Computed values

HSE06 predicts that ZnSnAsP in Cc has a theoretical smallest valence-to-conduction band separation at the same k-point of 1.21 eV.

DD-r2SCANH gives Be2 Ca1 N2 in I4/mcm a theoretical band gap Eg of 4.43 eV.